When solid W(C9H12)(CO)3 (C9H12 has SMILES [CH2-]CCC[c-]1cccc1) (molecular crystal, space group P21/c, 4 formula units per primitive cell) is calculated with rev-vdW-DF2, the mean bond length ⟨d(W–C)⟩ is 2.234 Å, the shortest intermolecular H···H distance is 2.14 Å, the shortest non-bonded O...H distance between molecules is 2.45 Å, the shortest non-bonded C...H distance between molecules is 2.77 Å and the shortest non-bonded W...O distance between molecules is 4.33 Å. We ran harmonic transition-state theory on RPBE//rev-vdW-DF2 on the reaction SiCl* → Cl* + Si* on Si-terminated Mo3Si(110) and found that its log10 k_fwd (s⁻¹) at 200 °C is 8.4, its log10 k_fwd (s⁻¹) at 300 °C is 9.1, its log10 k_fwd (s⁻¹) at 400 °C is 9.6 and its base-10 logarithm of the per-site reverse rate constant in s⁻¹ at 300 °C and unit coverages is 10.1. When the reaction O-H* + GeCl4 → O-GeCl3* + HCl on OH-terminated amorphous SiO2 (4.1 OH nm⁻²) (1.45 nm² cell, gas at 10 Pa) is calculated with transition-state theory on r2SCAN+rVV10 (remark: this method missed its lab check on sticking probabilities; a higher saddle may lie on the way; one patch of a glass that a learned potential made; the adsorbed and transition states count from slightly different forms of the surface; the slab has a lower form), the Arrhenius Ea of the reaction from the adsorbed state at 250 °C is 0.88 eV, the log10 A (s⁻¹), reaction from the adsorbed state, 250 °C is 11.5 and the log10 of the first-order rate constant for reaction of the adsorbed species, in s⁻¹, at 250 °C is 3.1. We ran HSE06 on r2SCAN geometries on an O atom (bonded to 2 In and 1 Ga; 3.00 Å from the defect) at interstitial H (charge -1; as a hydroxyl; nearest metals Zn at 2.4 Å, Zn at 2.5 Å, In at 2.6 Å, Zn at 3.0 Å and Ga at 3.4 Å) in non-crystalline InGaZnO4 (remark: such values missed their lab check; a learned potential made the glass; metals trap two of the electrons, and in HSE06 such forms are almost never as stable as charge +1) and found that its ¹⁷O C_Q is 4.13 MHz. We ran CCSD(T) with measured sublimation enthalpies on the reaction Ir(C2H4)2Cp(g) + 5/2 H2(g) → Ir(s) + 9/2 C2H4(g) and found that its ΔH(298 K) of reaction is 0.20 eV. We ran optB88-vdW on rev-vdW-DF2 geometries on an ordered monolayer of the amine C6H7N (R-NH2 → RNH2*, R = phenyl) on bare Mo(110) (4.09 molecules per nm², 2 per cell) (remark: this kind of calculation missed its lab check; such changes were mostly too negative; noisy by about 0.05 eV) and found that its WF shift vs. uncoated substrate is -1.85 eV. When the reaction SiBrCl2* → SiCl2* + Br* on Si-terminated TaSi2(10-12) is calculated with optB88-vdW//rev-vdW-DF2 (remark: not checked against measurements), the reaction energy E_rxn, non-interacting separate adsorbates is -0.27 eV. When the reaction PH3(g) → PH2* + H* (dissociative adsorption) at the two atoms of one dimer (bare Ge and bare Ge) on clean Si(001)-2×1, with its top three layers of Ge (2.36 nm² cell) is calculated with r2SCAN+rVV10, the interatomic distance of the newly created P-Ge bond in the reaction product is 2.33 Å and the interatomic distance of the newly created H-Ge bond in the reaction product is 1.54 Å. When the second transition state in the aqueous cleavage of the In-As bond of In(OH)2(H2O)-AsH2 (a cluster model of InAs) by HBr (3 further explicit waters, etchant at 1 mol/L, its parts already together, a path on which the metal first binds the new group; at this point: 3 H transfers) is calculated with B3LYP-D4/C-PCM, the indium–arsenic separation along the bond to the leaving group is 2.599 Å and the imag. freq. (abs. value) is 937 1/cm. We ran ωB97M-V//ωB97X-D3(BJ) on the gas-phase dissociative ionization e⁻ + Ta(NMe2)4 → Ta(NMe2)3 + NMe2⁺ + 2 e⁻ (remark: not checked against measurements; a ground state's spin is unsure; the ion is taken intact, though it has a lower isomer) and found that its thermodynamic threshold (T = 0 K) is 12.44 eV. We ran RPBE on pseudomorphic Zn on Pd(110) (remark: the same calculation in r2SCAN+rVV10 missed its lab check on wetting; the program warned about an electronic state; the slab's magnetism may be an artefact) and found that its formation energy per atom of monolayer 1 relative to the unstrained bulk metal (negative = wetting) is -1.32 eV, its energy cost per atom of growing monolayer 3 from strain-free bulk metal is -0.15 eV, its formation energy of the first monolayer per unit area, from the bulk metal and the bare substrate is -1.89 J/m2, its Eb per atom at 1 ML vs. free atoms (positive = bound) is 2.06 eV and its ΔE_bury per atom (first ML beneath one substrate layer) is 0.05 eV. We ran r2SCAN+rVV10//rev-vdW-DF2 on cyclo[CH2CH2CH2CH2CH2CH2] adsorbed on Cu(111) (remark: the same calculation in rev-vdW-DF2 missed its lab check on binding energies) and found that its harmonic ΔG_ads at 200 °C, 10 Pa is 0.42 eV, its harmonic ΔG_ads at 300 °C, 10 Pa is 0.64 eV and its harmonic ΔG_ads at 400 °C, 10 Pa is 0.85 eV. We ran r2SCAN ΔSCF on an O atom (neighbours Zn at 1.91 Å (which has 3 O), Ga at 1.93 Å (4 O), Zn at 1.99 Å (4 O), Zn at 2.17 Å (4 O); 2.67 Å from the defect) at an O vacancy (charge 0; the missing O was bonded to 1 Ga and 3 Zn; nearest metals Zn at 1.5 Å, Ga at 1.5 Å, Zn at 2.0 Å, Zn at 2.3 Å and Zn at 3.4 Å) in a-In–Ga–Zn–O with cation ratio In:Ga:Zn = 1:3:6 (remark: not checked against measurements; a learned potential made the glass) and found that its O 1s core-level shift (CLS) from the mean O binding energy in the pristine film is 0.12 eV. We ran PBEsol (partly with r2SCAN force constants) + T-matrix and Boltzmann transport on interstitial Cu in bixbyite In2O3 [Ia-3] (charge +1, no free-carrier scattering, 1e20 defects/cm³) (remark: the same calculation in r2SCAN missed its lab check on dopants that give free carriers; the defect's scattering is probably a little low; rough, as an atom is too loosely held to be harmonic) and found that its mode-averaged phonon-defect scattering rate at 0.5 THz with only the interatomic force constants (IFCs) perturbed is 1.4 ns⁻¹, its mode-averaged phonon-defect scattering rate at 1 THz with only the interatomic force constants (IFCs) perturbed is 53 ns⁻¹, its mode-averaged phonon-defect scattering rate at 1.5 THz with only the interatomic force constants (IFCs) perturbed is 290 ns⁻¹, its mode-averaged phonon-defect scattering rate at 2 THz with only the interatomic force constants (IFCs) perturbed is 170 ns⁻¹, its mode-averaged phonon-defect scattering rate at 3 THz with only the interatomic force constants (IFCs) perturbed is 97 ns⁻¹ and its mode-averaged phonon-defect scattering rate at 4 THz with only the interatomic force constants (IFCs) perturbed is 72 ns⁻¹. When the coordination change from octahedral [Hf(OH)5(H2O)]⁻ to trigonal bipyramidal [Hf(OH)5]⁻ in aqueous medium (spin multiplicity 1 for both) (balanced by liquid water) is calculated with r2SCAN-D4/SMD//B3LYP-D4 with no outer waters (remark: not checked against measurements), the standard ΔG at 25 °C is 4.3 kJ/mol. When the isolated neutral Fe–W diatomic system (lowest electronic state found, spin-unrestricted) is calculated with scalar-relativistic r2SCAN, the net number of unpaired electrons at 0.8 Å is 2, the net number of unpaired electrons at 0.9 Å is 2, the net number of unpaired electrons at 1 Å is 2, the net number of unpaired electrons at 1.1 Å is 2, the net number of unpaired electrons at 1.2 Å is 2 and the net number of unpaired electrons at 1.3 Å is 2.